Zr2MnZn3 (space group R-3m); r²SCAN + SOC; orbital moments (spins along c, Zr): -0.025 μB; orbital moments (spins along a, Zr): -0.023 μB
Ba4P2O (space group Cmce); r²SCAN + SOC (remark: The undoped crystal's own electrons and holes change the coefficient by 10 μV/K or more up to 10¹⁸ per cm³ at 900 K, and the second set's often at heavier doping and lower temperature too. Those values hang on the gap, and on giving electrons and holes the same relaxation time. r2SCAN usually makes a gap too narrow. HSE06 gives these bands a gap of 1.58 eV); undoped Seebeck coefficient (a, 600 K): -684 μV/K; undoped Seebeck coefficient (b, 900 K): -42 μV/K; undoped Seebeck coefficient (c, 600 K): -588 μV/K
NaHgSb (space group P63mc); r²SCAN+rVV10; field gradient Vzz (Hg): 6.71 ×10²¹ V/m²; field gradient's asymmetry (Hg): 0.00
YFeAl2 (space group Cmcm); r²SCAN + SOC; orbital moments (spins along b, Y): -0.007 μB; orbital moments (spins along b, Fe): 0.067 μB; orbital moments (spins along a, Y): -0.007 μB; orbital moments (spins along a, Fe): 0.056 μB
Ba3(BO3)P (space group P63/mmc), free holes; HSE06 + SOC; Seebeck coefficient at 900 K (doping 1e+21 per cm³): 121 μV/K
HfCr2Ga4 (space group I4/mmm); r²SCAN + SOC; orbital moments (spins along c, Cr): 0.005 μB
La4InGe (space group P21/m); r²SCAN; field gradient Vzz (In): 1.85 ×10²¹ V/m²; field gradient's asymmetry (In): 0.33; quadrupole coupling size (In): 34.6 MHz; highest NQR line (In): 5.72 MHz; field gradient Vzz (Ge): 5.27 ×10²¹ V/m²; field gradient's asymmetry (Ge): 0.41
KCo2MnCl8 (space group R-3); HSE06; sizes of the largest moments within atomic spheres (Mn): 4.17 μB; sizes of the largest moments within atomic spheres (Co): 2.66 μB; sizes of the largest moments within atomic spheres (Cl): 0.13 μB
BeSe(110) (F-43m) on top of Bi4Ge3O12(110) (I-43d); r²SCAN+rVV10 with HSE06 band edges; conduction offset (film less substrate): 0.56 eV
BaSrAuN (space group Cmcm); r²SCAN + SOC (remark: The undoped crystal's own electrons and holes change the coefficient by 10 μV/K or more up to 10¹⁹ per cm³ at 300 K, up to 10²⁰ at 600 K and up to 10²¹ at 900 K, and the second set's often at heavier doping and lower temperature too. Those values, of which some even have their sign reversed, hang on the gap, and on giving electrons and holes the same relaxation time. r2SCAN usually makes a gap too narrow); undoped Seebeck coefficient (c, 900 K): 0 μV/K
SrAuZn2Sn (space group Imm2); r²SCAN; quadrupole coupling size (Au): 192 MHz; highest NQR line (Au): 103 MHz
NbAs(001) (I41md)/SrMg2Bi2(0001) (P-3m1) junction; r²SCAN+rVV10; shortest distance across: 2.71 Å
Cu2HgO4 (space group I41/a); r²SCAN; field gradient Vzz (Hg): -2.70 ×10²¹ V/m²; field gradient's asymmetry (Hg): 0.00
Sr3Fe2O8 (space group R-3m); r²SCAN + SOC; magnetic anisotropy constant: 0.66 MJ/m³; magnetic anisotropy energy: 0.36 meV per magnetic atom
TiTa3S6 (space group P6322); r²SCAN; field gradient Vzz (Ti): 5.10 ×10²¹ V/m²; field gradient's asymmetry (Ti): 0.59; quadrupole coupling size (Ti): 30.5 MHz; highest NQR line (Ti): 6.29 MHz; field gradient Vzz (S): 2.24 ×10²¹ V/m²; field gradient's asymmetry (S): 0.17
GeI2/BiITe bilayer; r²SCAN+rVV10; interface dipole: -0.053 eV